Simulation summary

[r2SCAN with spin-orbit coupling] GeAsTe in R3̄m: inversion energy by r2SCAN (negative if inverted) = -0.62 eV
[r2SCAN with spin-orbit coupling] ThAsF in P4/nmm: inversion energy by r2SCAN (negative if inverted) = -0.03 eV
[r2SCAN with spin-orbit coupling] NaCuTe in P4/nmm: inversion energy by r2SCAN (negative if inverted) = 1.13 eV
[r2SCAN with spin-orbit coupling] HgPbP₂ in I4̄2d: inversion energy by r2SCAN (negative if inverted) = -1.11 eV
[r2SCAN with spin-orbit coupling] TlSe-type In₀.₅Ga₀.₅Se: inversion energy by r2SCAN (negative if inverted) = 1.38 eV
[r2SCAN with spin-orbit coupling] TlSe in R-3m: inversion energy by r2SCAN (negative if inverted) = -0.58 eV
[r2SCAN with spin-orbit coupling] PbSn₂S₃ in I4/mmm: inversion energy by r2SCAN (negative if inverted) = -0.40 eV
[r2SCAN with spin-orbit coupling] rhombohedral antimony tritelluride in R3̄m: inversion energy by r2SCAN (negative if inverted) = -0.05 eV
[r2SCAN with spin-orbit coupling] KBi in Cmcm: inversion energy by r2SCAN (negative if inverted) = -0.32 eV
[r2SCAN with spin-orbit coupling] RbCdAs in P4/nmm: inversion energy by r2SCAN (negative if inverted) = 0.62 eV
[r2SCAN with spin-orbit coupling] Li₂InAs in Fm3̄m: inversion energy by r2SCAN (negative if inverted) = -1.01 eV
[r2SCAN with spin-orbit coupling] thallium indium sulfide-II: inversion energy by r2SCAN (negative if inverted) = 1.59 eV
[r2SCAN with spin-orbit coupling] thorium ditelluride in P4/nmm: inversion energy by r2SCAN (negative if inverted) = 0.37 eV
[r2SCAN with spin-orbit coupling] Ba2Pb in P4/nmm: inversion energy by r2SCAN (negative if inverted) = -0.27 eV
[r2SCAN with spin-orbit coupling] Bi₂Po₂Te in R3̄m: inversion energy by r2SCAN (negative if inverted) = -1.17 eV
[r2SCAN with spin-orbit coupling] ScTeCl in Pmmn: inversion energy by r2SCAN (negative if inverted) = 1.11 eV
[r2SCAN with spin-orbit coupling] CaPb₂Bi₂Sb₂ in R3̄m: inversion energy by r2SCAN (negative if inverted) = -1.27 eV
[r2SCAN with spin-orbit coupling] YCI in C2/m: inversion energy by r2SCAN (negative if inverted) = 1.69 eV
[r2SCAN with spin-orbit coupling] AcN in Fm-3m: inversion energy by r2SCAN (negative if inverted) = -0.24 eV
[r2SCAN with spin-orbit coupling] B1 lead(II) selenide: inversion energy by r2SCAN (negative if inverted) = 0.05 eV
[r2SCAN with spin-orbit coupling] beta-tin(II) sulfide: inversion energy by r2SCAN (negative if inverted) = 1.51 eV
[r2SCAN with spin-orbit coupling] KNa₂Bi in Pnma: inversion energy by r2SCAN (negative if inverted) = -0.01 eV
[r2SCAN with spin-orbit coupling] PbBi₂Se₄ in R3̄m: inversion energy by r2SCAN (negative if inverted) = 0.11 eV
[r2SCAN with spin-orbit coupling] SbCO₂I₃ in P4/mmm: inversion energy by r2SCAN (negative if inverted) = -1.10 eV
[r2SCAN with spin-orbit coupling] CsNa₂Bi in Pmmn: inversion energy by r2SCAN (negative if inverted) = 0.14 eV
[r2SCAN with spin-orbit coupling] Na₅Pb₂H in Immm: inversion energy by r2SCAN (negative if inverted) = -0.10 eV
[r2SCAN with spin-orbit coupling] tungsten(VI) iodide in R3̄: inversion energy by r2SCAN (negative if inverted) = -0.38 eV
[r2SCAN with spin-orbit coupling] GeAs₂Te₄ in R3̄m: inversion energy by r2SCAN (negative if inverted) = 0.58 eV
[r2SCAN with spin-orbit coupling] HgCoO₂ in P2/m: inversion energy by r2SCAN (negative if inverted) = 0.66 eV
[r2SCAN with spin-orbit coupling] K₃Tl₃As₂ in P6̄2m: inversion energy by r2SCAN (negative if inverted) = -0.08 eV
[r2SCAN with spin-orbit coupling] GeAsSe in P3̄m1: inversion energy by r2SCAN (negative if inverted) = -0.54 eV
[r2SCAN with spin-orbit coupling] La₂GeI₂ in R3̄m: inversion energy by r2SCAN (negative if inverted) = 0.55 eV